Computed values

Compound & Symmetry & Case & Method & Quadrupole coupling eQVzz/h of ⁶⁹Ga [MHz] & Field-gradient asymmetry η & Net spin on the atom (in its Voronoi cell) [electrons] & Net s spin on the atom (in its PAW sphere) [electrons] & Net p spin on the atom (in its PAW sphere) [electrons] & Net d spin on the atom (in its PAW sphere) [electrons] \\
\hline
wurtzite gallium(III) nitride & P6$_3$mc & beryllium incorporated on the gallium sublattice complexed with zinc incorporated on the gallium sublattice (Be$_\text{Ga}$–Zn$_\text{Ga}$), charge -1, spin 1/2, about C1 symmetry, nucleus: Ga with 4 N at 1.94 to 1.95 Å, 1.95 Å from the atom with the most spin & DFT-HSE06 & 6.54 & 0.80 & -0.005 & -0.006 & -0.010 & 0.009 \\